DFT results

Crystal; Symmetry; Theory; Result
Sc2TaRh3 intermetallic; Cmmm, no. 65; r²SCAN; "plasma frequency 5.08 eV; rms Fermi velocity 4.75 ×10⁵ m/s; resistivity times mean free path 9.55 ×10⁻¹⁶ Ω m²; lowest plasma frequency 4.24 eV; highest plasma frequency 5.93 eV; resistivity times mean free path along best axis 7.00 ×10⁻¹⁶ Ω m²"
SrPd2AlSn; P4/nmm; r²SCAN; "plasma frequency 4.87 eV; rms Fermi velocity 5.75 ×10⁵ m/s; resistivity times mean free path 12.7 ×10⁻¹⁶ Ω m²; lowest plasma frequency 4.14 eV; highest plasma frequency 5.20 eV; resistivity times mean free path along best axis 10.8 ×10⁻¹⁶ Ω m²"
Sc8PdZn2; C2/m; r²SCAN; "plasma frequency 1.87 eV; rms Fermi velocity 1.87 ×10⁵ m/s; resistivity times mean free path 28.0 ×10⁻¹⁶ Ω m²; lowest plasma frequency 1.67 eV; highest plasma frequency 2.17 eV; resistivity times mean free path along best axis 21.9 ×10⁻¹⁶ Ω m²"
niobium gallium germanide Nb5GaGe2; I4/mcm, no. 140; r²SCAN; "plasma frequency 2.48 eV; rms Fermi velocity 3.87 ×10⁵ m/s; resistivity times mean free path 32.5 ×10⁻¹⁶ Ω m²; lowest plasma frequency 2.47 eV; highest plasma frequency 2.48 eV; resistivity times mean free path along best axis 32.3 ×10⁻¹⁶ Ω m²"
niobium ruthenium telluride NbRuTe4; Pmn21, no. 31; r2SCAN+rVV10; "plasma frequency 1.78 eV; rms Fermi velocity 2.56 ×10⁵ m/s; resistivity times mean free path 45.0 ×10⁻¹⁶ Ω m²; lowest plasma frequency 1.01 eV; highest plasma frequency 2.70 eV; resistivity times mean free path along best axis 20.8 ×10⁻¹⁶ Ω m²"
lanthanum palladium platinum germanide La3Pd2Pt2Ge4; Immm, no. 71; r²SCAN; "plasma frequency 3.52 eV; rms Fermi velocity 4.08 ×10⁵ m/s; resistivity times mean free path 17.4 ×10⁻¹⁶ Ω m²; lowest plasma frequency 2.90 eV; highest plasma frequency 3.93 eV; resistivity times mean free path along best axis 13.6 ×10⁻¹⁶ Ω m²"
Ba6PS2I3; C2/m, no. 12; r2SCAN+rVV10; "plasma frequency 2.85 eV; rms Fermi velocity 5.34 ×10⁵ m/s; resistivity times mean free path 33.9 ×10⁻¹⁶ Ω m²; lowest plasma frequency 2.46 eV; highest plasma frequency 3.06 eV; resistivity times mean free path along best axis 30.5 ×10⁻¹⁶ Ω m²"
tantalum aluminum germanide TaAlGe; C2/c, no. 15; r²SCAN; "plasma frequency 4.42 eV; rms Fermi velocity 6.37 ×10⁵ m/s; resistivity times mean free path 17.1 ×10⁻¹⁶ Ω m²; lowest plasma frequency 4.32 eV; highest plasma frequency 4.54 eV; resistivity times mean free path along best axis 16.6 ×10⁻¹⁶ Ω m²"
magnesium platinum gallium silicide Mg3PtGa3Si2; P-62m, no. 189; r²SCAN; "plasma frequency 4.48 eV; rms Fermi velocity 8.75 ×10⁵ m/s; resistivity times mean free path 22.5 ×10⁻¹⁶ Ω m²; lowest plasma frequency 4.03 eV; highest plasma frequency 5.26 eV; resistivity times mean free path along best axis 17.7 ×10⁻¹⁶ Ω m²"
scandium zirconium phosphide Sc2ZrP3; Pnma, no. 62; r²SCAN; "plasma frequency 4.03 eV; rms Fermi velocity 6.96 ×10⁵ m/s; resistivity times mean free path 21.8 ×10⁻¹⁶ Ω m²; lowest plasma frequency 3.75 eV; highest plasma frequency 4.43 eV; resistivity times mean free path along best axis 18.1 ×10⁻¹⁶ Ω m²"
Nb4Fe5Zn intermetallic; P4/mmm, no. 123; r²SCAN; "plasma frequency 2.60 eV; rms Fermi velocity 2.77 ×10⁵ m/s; resistivity times mean free path 22.7 ×10⁻¹⁶ Ω m²; lowest plasma frequency 1.17 eV; highest plasma frequency 3.07 eV; resistivity times mean free path along best axis 16.3 ×10⁻¹⁶ Ω m²"
magnesium chromium boride MgCrB4; I-4m2, no. 119; r²SCAN; "plasma frequency 3.54 eV; rms Fermi velocity 4.34 ×10⁵ m/s; resistivity times mean free path 18.0 ×10⁻¹⁶ Ω m²; lowest plasma frequency 1.45 eV; highest plasma frequency 4.21 eV; resistivity times mean free path along best axis 12.9 ×10⁻¹⁶ Ω m²"
nickel chromium oxide NiCr15O24; R3, no. 146; r2SCAN+U; "plasma frequency 0.26 eV; rms Fermi velocity 0.27 ×10⁵ m/s; resistivity times mean free path 198 ×10⁻¹⁶ Ω m²; lowest plasma frequency 0.23 eV; highest plasma frequency 0.33 eV; resistivity times mean free path along best axis 130 ×10⁻¹⁶ Ω m²"
RbNa2Ge17; Fd-3m; r²SCAN; "plasma frequency 2.78 eV; rms Fermi velocity 5.12 ×10⁵ m/s; resistivity times mean free path 34.5 ×10⁻¹⁶ Ω m²"
Zr3TaFe4; P4/mmm; r²SCAN; "plasma frequency 3.31 eV; rms Fermi velocity 3.67 ×10⁵ m/s; resistivity times mean free path 17.4 ×10⁻¹⁶ Ω m²; lowest plasma frequency 3.08 eV; highest plasma frequency 3.42 eV; resistivity times mean free path along best axis 16.3 ×10⁻¹⁶ Ω m²"
La2CP; P1; r²SCAN; "plasma frequency 1.07 eV; rms Fermi velocity 1.68 ×10⁵ m/s; resistivity times mean free path 75.5 ×10⁻¹⁶ Ω m²; lowest plasma frequency 0.74 eV; highest plasma frequency 1.34 eV; resistivity times mean free path along best axis 51.2 ×10⁻¹⁶ Ω m²"
magnesium silver antimonide MgAg4Sb; C2/m, no. 12; r²SCAN; "plasma frequency 5.08 eV; rms Fermi velocity 8.82 ×10⁵ m/s; resistivity times mean free path 17.8 ×10⁻¹⁶ Ω m²; lowest plasma frequency 4.15 eV; highest plasma frequency 5.71 eV; resistivity times mean free path along best axis 14.3 ×10⁻¹⁶ Ω m²"
Sr5Ga2 intermetallic; Ibam, no. 72; r²SCAN; "plasma frequency 0.54 eV; rms Fermi velocity 1.98 ×10⁵ m/s; resistivity times mean free path 382 ×10⁻¹⁶ Ω m²; lowest plasma frequency 0.38 eV; highest plasma frequency 0.67 eV; resistivity times mean free path along best axis 265 ×10⁻¹⁶ Ω m²"
V3WMo3; P21/m; r²SCAN; "plasma frequency 5.64 eV; rms Fermi velocity 5.59 ×10⁵ m/s; resistivity times mean free path 9.26 ×10⁻¹⁶ Ω m²; lowest plasma frequency 5.32 eV; highest plasma frequency 5.84 eV; resistivity times mean free path along best axis 8.82 ×10⁻¹⁶ Ω m²"
Zr3CoNiAuAl3; P-6, no. 174; r²SCAN; "plasma frequency 2.33 eV; rms Fermi velocity 3.26 ×10⁵ m/s; resistivity times mean free path 31.4 ×10⁻¹⁶ Ω m²; lowest plasma frequency 0.72 eV; highest plasma frequency 3.91 eV; resistivity times mean free path along best axis 11.4 ×10⁻¹⁶ Ω m²"
Sc4BiPTe2; P2/m, no. 10; r²SCAN; "plasma frequency 3.02 eV; rms Fermi velocity 4.02 ×10⁵ m/s; resistivity times mean free path 22.7 ×10⁻¹⁶ Ω m²; lowest plasma frequency 2.44 eV; highest plasma frequency 3.59 eV; resistivity times mean free path along best axis 16.4 ×10⁻¹⁶ Ω m²"
Pa2NiSi3; Pmm2; r²SCAN; "plasma frequency 2.65 eV; rms Fermi velocity 2.15 ×10⁵ m/s; resistivity times mean free path 16.4 ×10⁻¹⁶ Ω m²; lowest plasma frequency 1.99 eV; highest plasma frequency 3.12 eV; resistivity times mean free path along best axis 13.0 ×10⁻¹⁶ Ω m²"
Sr3Pd2Al intermetallic; P21/c, no. 14; r²SCAN; "plasma frequency 1.92 eV; rms Fermi velocity 2.57 ×10⁵ m/s; resistivity times mean free path 36.9 ×10⁻¹⁶ Ω m²; lowest plasma frequency 1.77 eV; highest plasma frequency 2.14 eV; resistivity times mean free path along best axis 30.5 ×10⁻¹⁶ Ω m²"
strontium titanium iridium oxide Sr2TiIrO6; C2/m, no. 12; r²SCAN; "plasma frequency 2.31 eV; rms Fermi velocity 3.03 ×10⁵ m/s; resistivity times mean free path 28.9 ×10⁻¹⁶ Ω m²; lowest plasma frequency 2.30 eV; highest plasma frequency 2.33 eV; resistivity times mean free path along best axis 28.8 ×10⁻¹⁶ Ω m²"
barium titanium sulfide BaTi8S16; P-3m1, no. 164; r2SCAN+rVV10; "plasma frequency 2.03 eV; rms Fermi velocity 2.76 ×10⁵ m/s; resistivity times mean free path 34.4 ×10⁻¹⁶ Ω m²; lowest plasma frequency 0.17 eV; highest plasma frequency 2.49 eV; resistivity times mean free path along best axis 23.0 ×10⁻¹⁶ Ω m²"
strontium scandium platinum arsenide Sr2ScPt3As4; P-4m2, no. 115; r²SCAN; "plasma frequency 2.99 eV; rms Fermi velocity 5.16 ×10⁵ m/s; resistivity times mean free path 32.4 ×10⁻¹⁶ Ω m²; lowest plasma frequency 1.10 eV; highest plasma frequency 3.58 eV; resistivity times mean free path along best axis 23.3 ×10⁻¹⁶ Ω m²"
NiGa intermetallic; P6/mmm, no. 191; r²SCAN; "plasma frequency 5.61 eV; rms Fermi velocity 6.82 ×10⁵ m/s; resistivity times mean free path 11.7 ×10⁻¹⁶ Ω m²; lowest plasma frequency 3.10 eV; highest plasma frequency 8.67 eV; resistivity times mean free path along best axis 5.25 ×10⁻¹⁶ Ω m²"
MgCu9In2 intermetallic; R-3m, no. 166; r²SCAN; "plasma frequency 6.54 eV; rms Fermi velocity 8.09 ×10⁵ m/s; resistivity times mean free path 10.2 ×10⁻¹⁶ Ω m²; lowest plasma frequency 6.13 eV; highest plasma frequency 7.28 eV; resistivity times mean free path along best axis 8.28 ×10⁻¹⁶ Ω m²"
Zr2WIn; P4/mmm; r²SCAN; "plasma frequency 3.90 eV; rms Fermi velocity 4.74 ×10⁵ m/s; resistivity times mean free path 16.0 ×10⁻¹⁶ Ω m²; lowest plasma frequency 3.18 eV; highest plasma frequency 4.21 eV; resistivity times mean free path along best axis 14.0 ×10⁻¹⁶ Ω m²"
SrRuGa3 intermetallic; C2/m, no. 12; r²SCAN; "plasma frequency 0.71 eV; rms Fermi velocity 2.31 ×10⁵ m/s; resistivity times mean free path 257 ×10⁻¹⁶ Ω m²; lowest plasma frequency 0.55 eV; highest plasma frequency 0.84 eV; resistivity times mean free path along best axis 183 ×10⁻¹⁶ Ω m²"
thorium platinum aluminum germanide ThPtAl4Ge2; R-3m, no. 166; r²SCAN; "plasma frequency 3.73 eV; rms Fermi velocity 6.13 ×10⁵ m/s; resistivity times mean free path 22.6 ×10⁻¹⁶ Ω m²; lowest plasma frequency 2.11 eV; highest plasma frequency 4.32 eV; resistivity times mean free path along best axis 17.0 ×10⁻¹⁶ Ω m²"
La5Ir3Ga2 intermetallic; I213, no. 199; r²SCAN; "plasma frequency 1.84 eV; rms Fermi velocity 1.66 ×10⁵ m/s; resistivity times mean free path 26.7 ×10⁻¹⁶ Ω m²"